Computed values

Ca5Si2N6 [C2/m] by r2SCAN → volumetric mass density 3.08 g/cm3, signed distance to the hull of all other phases (positive above) -30 meV per atom, cohesive energy 5.08 eV atom⁻¹